{"formula": "a Ga dangling bond (backed by three N) near the interface of Al2O3 on Al0.25Ga0.75N(0001)", "case": "0.9 Å into the Al0.25Ga0.75N from interface 1, the Ga face, (0001), of Al0.25Ga0.75N against Al2O3, total charge 0, reaction: Ga-H + NH3 → Ga-NH2 + H2", "xc": "HISS", "remark": "one path at one site in one model; an end point may not be fully relaxed; the path dips below its start; not checked against measurements", "forward barrier [eV]": 0.68, "reaction energy (final less initial state) [eV]": -0.02}
{"formula": "Si dangling bond back-bonded to three Si atoms near the HfO₂/Si(001) interface", "case": "0.6 Å into the Si from interface 1, the upper (001) face of Si against HfO2, total charge 0, reaction: Si-H + H2O → Si-OH + H2", "xc": "DFT (r2SCAN)", "remark": "one path at one site in one model; not checked against measurements", "forward barrier [eV]": 1.76, "reverse barrier [eV]": 1.59, "reaction energy (final less initial state) [eV]": 0.16}
{"formula": "O vacancy near the SiO₂/Si(001) interface (model 3)", "case": "0.9 Å into the Si from interface 1, total charge 0, reaction: Si-Si + H2 → Si-H + H-Si", "xc": "DFT (r2SCAN)", "remark": "one path at one site in one model; not checked against measurements", "forward barrier [eV]": 1.48, "reverse barrier [eV]": 2.03, "reaction energy (final less initial state) [eV]": -0.55}
{"formula": "regular Al-O bond near the interface of Al₂O₃ on 4H-SiC(0001)", "case": "1.3 Å into the amorphous Al2O3 from interface 1, the Si face, (0001), of 4H-SiC against Al2O3, total charge 0, reaction: Al-O + H2O → Al-OH + H-O", "xc": "hybrid DFT (HSE06)", "remark": "one path at one site in one model; an end point may not be fully relaxed; not checked against measurements", "forward barrier [eV]": 1.26, "reverse barrier [eV]": 0.19, "reaction energy (final less initial state) [eV]": 1.07}
{"formula": "O vacancy near the interface of SiO₂ deposited on the polar faces of Al₀.₂₅Ga₀.₇₅N", "case": "1.0 Å into the amorphous SiO2 from interface 1, the metal face, (0001), of Al0.25Ga0.75N against SiO2, total charge +2, reaction: H in the O vacancy + H on a nearby anion → the vacancy + H2", "xc": "HISS", "remark": "one path at one site in one model; the H2 is bound to the site; not checked against measurements", "forward barrier [eV]": 0.97, "reverse barrier [eV]": 0.09, "reaction energy (final less initial state) [eV]": 0.88}
{"formula": "a Ge dangling bond (backed by two Si and one Ge) near the interface of SiO2 on relaxed Si0.25Ge0.75(001)", "case": "1.4 Å into the Si0.25Ge0.75 from interface 1, total charge 0, reaction: Ge• + NH3 → Ge-NH2 + H", "xc": "RPBE", "remark": "one path at one site in one model; the released atom ends up bonded, not free; an end point may not be fully relaxed; the path dips below its start; not checked against measurements", "forward barrier [eV]": 1.51}
{"formula": "a regular Si-Si bond near the interface of SiO2 on Si0.75Ge0.25(001) strained to Si", "case": "1.6 Å into the Si0.75Ge0.25 from interface 1, total charge 0, reaction: Si-Si + H2S → Si-SH + H-Si", "xc": "r2SCAN+rVV10", "remark": "one path at one site in one model; an end point may not be fully relaxed; more than one step, with one saddle converged; the reactants have a lower arrangement; not checked against measurements", "forward barrier [eV]": 2.03}
{"formula": "regular O atom near the interface of Al2O3 on cation-terminated In0.5Ga0.5As(001)", "case": "1.2 Å into the amorphous Al2O3 from interface 1, the upper cation-terminated (001) face of In0.5Ga0.5As against Al2O3, total charge +1, reaction: H in a bond of the channel → H on the interface's O", "xc": "DFT (r2SCAN)", "remark": "one path at one site in one model; the bonds that change differ from those named; not checked against measurements", "forward barrier [eV]": 1.17, "reverse barrier [eV]": 1.55, "reaction energy (final less initial state) [eV]": -0.38}
{"formula": "an N vacancy near the interface of Al2SiO5 on GaN(0001)", "case": "0.8 Å into the GaN from interface 2, the N face, (000-1), of GaN against Al2SiO5, total charge +1, reaction: among the atoms of the N vacancy + H2, a step that breaks Ga-H and Si-H and forms Ga-H and Si-H", "xc": "DFT (r2SCAN)", "remark": "one path at one site in one model; a more direct path may be much lower; not checked against measurements", "forward barrier [eV]": 0.93, "reverse barrier [eV]": 0.93}
{"formula": "Si DB with three C nearest neighbours near the interface of SiO₂/4H-SiC, polar faces", "case": "0.8 Å into the 4H-SiC from interface 1, the Si face, (0001), of 4H-SiC against SiO2, total charge 0, reaction: Si-F → bare Si + F in a nearby bond", "xc": "DFT (r2SCAN)", "remark": "one path at one site in one model; the bonds that change differ from those named; not checked against measurements", "forward barrier [eV]": 1.89, "reverse barrier [eV]": 0.32, "reaction energy (final less initial state) [eV]": 1.56}
{"formula": "an O vacancy near the interface of Al2O3 on In-terminated InAs(001)", "case": "0.4 Å into the amorphous Al2O3 from interface 1, the upper cation-terminated (001) face of InAs against Al2O3, total charge +1, reaction: H in the O vacancy → the vacancy + H on a nearby anion", "xc": "DFT (r2SCAN)", "remark": "one path at one site in one model; an end point may not be fully relaxed; may include a change elsewhere in the stack; not checked against measurements", "forward barrier [eV]": 1.70, "reverse barrier [eV]": 1.00, "reaction energy (final less initial state) [eV]": 0.70}
{"formula": "V_O near the interface of orthorhombic HfO₂ with its (100) face on amorphous SiO₂", "case": "1.9 Å into the amorphous SiO2 from interface 1, total charge 0, reaction: Si-Si + H2O → Si-OH + H-Si", "xc": "HISS", "remark": "one path at one site in one model; the bonds that change differ from those named; not checked against measurements", "forward barrier [eV]": 2.37, "reverse barrier [eV]": 1.97, "reaction energy (final less initial state) [eV]": 0.41}
{"formula": "Ge dangling bond back-bonded to three Ge atoms near the GeO₂/Ge(001) interface", "case": "1.5 Å into the Ge from interface 2, total charge 0, reaction: Ge-H → H in one of that atom's back bonds", "xc": "DFT (r2SCAN)", "remark": "one path at one site in one model; not checked against measurements", "forward barrier [eV]": 1.39, "reverse barrier [eV]": 0.26, "reaction energy (final less initial state) [eV]": 1.13}
{"formula": "O vacancy near the interface of SiO₂ on relaxed Si₀.₅Ge₀.₅(001)", "case": "0.1 Å into the Si0.5Ge0.5 from interface 1, total charge 0, reaction: Si-Si + H2 → Si-H + H-Si", "xc": "DFT (r2SCAN)", "remark": "one path at one site in one model; the reactants have a lower arrangement; not checked against measurements", "forward barrier [eV]": 1.45, "reaction energy (final less initial state) [eV]": -0.28}
{"formula": "near-interface indium dangling bond (backed by two phosphorus atoms and one oxygen atom) in a stack of Al₂O₃ on indium-terminated InP(001)", "case": "0.4 Å into the InP from interface 2, the lower cation-terminated (001) face of InP against Al2O3, total charge 0, reaction: In• + HCl → In-Cl + H", "xc": "LC-ωPBE", "remark": "one path at one site in one model; the dangling bond's spin starts on another atom; the released atom ends up bonded, not free; may include a change elsewhere in the stack; not checked against measurements", "forward barrier [eV]": 0.19, "reverse barrier [eV]": 1.87, "reaction energy (final less initial state) [eV]": -1.68}
{"formula": "O vacancy near the interface between amorphous Al₂O₃ and monolayer WSe₂, Al₂O₃ on top", "case": "3.2 Å into the amorphous Al2O3 from interface 1, total charge +1, reaction: H in the O vacancy → the vacancy + H on a nearby anion", "xc": "HISS", "remark": "one path at one site in one model; an end point may not be fully relaxed; may include a change elsewhere in the stack; a higher saddle may be missing; not checked against measurements", "forward barrier [eV]": 3.09}
{"formula": "gallium dangling bond back-bonded to three nitrogen atoms near the interface of SiO₂ on polar GaN faces", "case": "0.7 Å into the GaN from interface 1, the Ga face, (0001), of GaN against SiO2, total charge 0, reaction: Ga• + HCl → Ga-Cl + H", "xc": "HISS", "remark": "one path at one site in one model; the released atom ends up bonded, not free; an end point may not be fully relaxed; more than one step, with one saddle converged; the path dips below its start; not checked against measurements", "forward barrier [eV]": 0.92}
{"formula": "threefold-coordinated Si with two O and one Ge neighbours near the SiO₂/Ge(001) interface", "case": "1.1 Å into the amorphous SiO2 from interface 2, total charge 0, reaction: Si• + H2 → Si-H + H", "xc": "HISS", "remark": "one path at one site in one model; the dangling bond's spin starts on another atom; the bonds that change differ from those named; the released atom ends up bonded, not free; the same calculation in HSE06 missed its lab check", "forward barrier [eV]": 1.50, "reverse barrier [eV]": 1.45, "reaction energy (final less initial state) [eV]": 0.05}
{"formula": "threefold-coordinated Ga with a dangling bond, bonded to two Sb and one O, near the interface of Al₂O₃ on the Ga-terminated GaSb(001) surface", "case": "0.2 Å into the GaSb from interface 1, the upper cation-terminated (001) face of GaSb against Al2O3, total charge 0, reaction: Ga• + H2O → Ga-OH + H", "xc": "HISS", "remark": "one path at one site in one model; the released atom ends up bonded, not free; more than one step, with one saddle converged; the reactants have a lower arrangement; not checked against measurements", "forward barrier [eV]": 0.53}
{"formula": "oxygen vacancy near the a-Hf₀.₅Zr₀.₅O₂/a-SiO₂ interface", "case": "1.2 Å into the amorphous Hf0.5Zr0.5O2 from interface 1, total charge +2, reaction: H in the O vacancy + H on a nearby anion → the vacancy + H2", "xc": "DFT (r2SCAN)", "remark": "one path at one site in one model; may include a change elsewhere in the stack; not checked against measurements", "forward barrier [eV]": 1.14, "reverse barrier [eV]": 0.99, "reaction energy (final less initial state) [eV]": 0.16}
{"formula": "a regular Si-O bond near the interface of Si4O5N2 on Si(001)", "case": "1.3 Å into the Si from interface 2, total charge 0, reaction: Si-O + H2 → Si-H + H-O", "xc": "HISS", "remark": "one path at one site in one model; not checked against measurements", "forward barrier [eV]": 1.33, "reverse barrier [eV]": 1.30, "reaction energy (final less initial state) [eV]": 0.04}
{"formula": "an O vacancy near the interface of amorphous Al2O3 on amorphous SiO2", "case": "6.1 Å into the amorphous SiO2 from interface 1, total charge 0, reaction: among the atoms of Si-Si + a free H atom, a step that forms Si-H", "xc": "RPBE", "remark": "one path at one site in one model; a more direct path may be much lower; may include a change elsewhere in the stack; the start is hardly a minimum; not checked against measurements", "forward barrier [eV]": 0.09}
{"formula": "Si dangling bond back-bonded to three Si atoms near the Al₂O₃/Si(001) interface", "case": "0.9 Å into the Si from interface 1, the upper (001) face of Si against Al2O3, total charge -1, reaction: Si-H + H in a bond of the channel → bare Si + H2", "xc": "hybrid DFT (HSE06)", "remark": "one path at one site in one model; the bonds that change differ from those named; this method missed its lab check", "forward barrier [eV]": 2.06}
{"formula": "a regular Al-O bond near the interface of orthorhombic HfO2(100) on amorphous Al2O3", "case": "1.1 Å into the amorphous Al2O3 from interface 1, total charge 0, reaction: Al-O + H2 → Al-H + H-O", "xc": "RPBE", "remark": "one path at one site in one model; may include a change elsewhere in the stack; not checked against measurements", "forward barrier [eV]": 0.54, "reverse barrier [eV]": 0.41, "reaction energy (final less initial state) [eV]": 0.12}
{"formula": "near-interface Si DB (back bonds to 2 Si + 1 O) in HfO₂/SiO₂/Si(001) model 2", "case": "0.5 Å into the Si from interface 4, the lower (001) face of Si against SiO2, total charge 0, reaction: Si-H → H in one of that atom's back bonds", "xc": "RPBE", "remark": "one path at one site in one model; the same calculation in HSE06 missed its lab check", "forward barrier [eV]": 1.81, "reverse barrier [eV]": 0.08, "reaction energy (final less initial state) [eV]": 1.74}
{"formula": "dangling bond on an O atom bonded to two Hf, near the interface between amorphous HfO₂ and 1L MoS₂", "case": "1.2 Å into the amorphous HfO2 from interface 1, total charge 0, reaction: O-H → bare O + H on a nearby anion", "xc": "HISS", "remark": "one path at one site in one model; not checked against measurements", "forward barrier [eV]": 0.97}
{"formula": "near-interface indium dangling bond (backed by two arsenic atoms and one oxygen atom) in a stack of HfO₂ on indium-terminated InAs(001)", "case": "0.3 Å into the InAs from interface 1, the upper cation-terminated (001) face of InAs against HfO2, total charge 0, reaction: In• + HCl → In-Cl + H", "xc": "RPBE", "remark": "one path at one site in one model; the released atom ends up bonded, not free; the start is hardly a minimum; not checked against measurements", "forward barrier [eV]": 0.04}
{"formula": "regular O atom near the interface of amorphous SiO₂ on β-Ga₂O₃(-201)", "case": "5.7 Å into the amorphous SiO2 from interface 1, total charge +1, reaction: O-H → H on another O, sought towards the channel's middle", "xc": "hybrid DFT (HSE06)", "remark": "one path at one site in one model; not checked against measurements", "forward barrier [eV]": 1.16, "reverse barrier [eV]": 0.96, "reaction energy (final less initial state) [eV]": 0.19}
{"formula": "oxygen vacancy near the a-La₂O₃/a-SiO₂ interface", "case": "5.9 Å into the amorphous SiO2 from interface 1, total charge 0, reaction: Si-Si + H2O → Si-OH + H-Si", "xc": "RPBE", "remark": "one path at one site in one model; not checked against measurements", "forward barrier [eV]": 1.23, "reverse barrier [eV]": 2.16, "reaction energy (final less initial state) [eV]": -0.94}
{"formula": "Ge dangling bond back-bonded to three Ge atoms near the HfO₂/Ge(001) interface", "case": "0.7 Å into the Ge from interface 2, the lower (001) face of Ge against HfO2, total charge +1, reaction: Ge-H → bare Ge + H in a nearby bond", "xc": "hybrid DFT (HSE06)", "remark": "one path at one site in one model; an end point may not be fully relaxed; a carrier stays in the bands, so the reacting atoms have another charge; not checked against measurements", "forward barrier [eV]": 1.67}
{"formula": "O vacancy near the a-Al₂O₃/SnO(001) interface", "case": "2.7 Å into the SnO from interface 1, total charge 0, reaction: the O vacancy + H2 → 2 H on its cations", "xc": "RPBE", "remark": "one path at one site in one model; not checked against measurements", "forward barrier [eV]": 1.03, "reverse barrier [eV]": 0.82, "reaction energy (final less initial state) [eV]": 0.21}